When a neutral N atom on Si's site in clean Si(001)-(2×1) capped with a single atomic layer of Sb (surface supercell of 2.36 nm²) is calculated with rev-vdW-DF2//r2SCAN+rVV10 (remark: r2SCAN+rVV10 missed its lab check; includes a rearrangement of the surface), the segregation energy from the ninth atomic layer to the second atomic layer (negative if favourable) is -0.51 eV, the segregation energy from the ninth atomic layer to the third atomic layer (between the dimer rows) (negative if favourable) is 0.10 eV, the segregation energy from the ninth atomic layer to the third atomic layer (under a dimer row) (negative if favourable) is -0.44 eV, the segregation energy from the ninth atomic layer to the fourth atomic layer (between the dimer rows) (negative if favourable) is 0.03 eV, the segregation energy from the ninth atomic layer to the fourth atomic layer (under a dimer row) (negative if favourable) is -0.27 eV and the segregation energy from the ninth atomic layer to the sixth atomic layer (negative if favourable) is -0.01 eV. When a neutral In atom on Si's site in clean Si(001)-2×1, with its top layer of P (2.36 nm² cell) is calculated with RPBE//r2SCAN+rVV10 (remark: r2SCAN+rVV10 missed its lab check), the segregation energy from the ninth atomic layer to the second atomic layer (negative if favourable) is -1.15 eV, the segregation energy from the ninth atomic layer to the third atomic layer (between the dimer rows) (negative if favourable) is -0.77 eV, the segregation energy from the ninth atomic layer to the fourth atomic layer (between the dimer rows) (negative if favourable) is -0.52 eV, the segregation energy from the ninth atomic layer to the fourth atomic layer (under a dimer row) (negative if favourable) is 0.28 eV and the segregation energy from the ninth atomic layer to the sixth atomic layer (negative if favourable) is -0.06 eV.